HZO (Pc, No. 7), La-on-Zr substitution neighboring a Si-on-Hf substitution, polar orthorhombic phase, Hf and Zr in alternate (001) planes, charge 0, spin 1/2, about C1 symmetry, nucleus: Zr with 7 O at 2.03 to 2.41 Å, 2.05 Å from the atom with the most spin by HSE06 (remark: a lower, rearranged state exists; the isotropic part is numerically unsure by about 3 MHz; the isotropic part lacks core polarization) -> smallest-magnitude principal value of the ⁹¹Zr hyperfine tensor 7.43 MHz, intermediate-magnitude principal value of the ⁹¹Zr hyperfine tensor 8.89 MHz, A(⁹¹Zr) principal value (largest in magnitude) 9.65 MHz
baddeleyite (zirconia), C-on-O substitution neighboring a Sc-on-Zr substitution, charge 0, spin 1/2, on the O site with 3 Zr at a mean 2.09 Å, about C1 symmetry, nucleus: Zr with 6 O at 2.04 to 2.34 Å and 1 C at 2.41 Å, 2.41 Å from the atom with the most spin by HSE06 (remark: this charge is never the stable one; the isotropic part is numerically unsure by about 3 MHz; the isotropic part lacks core polarization) -> smallest-magnitude principal value of the ⁹¹Zr hyperfine tensor -12.2 MHz, intermediate-magnitude principal value of the ⁹¹Zr hyperfine tensor -14.2 MHz, A(⁹¹Zr) principal value (largest in magnitude) -24.7 MHz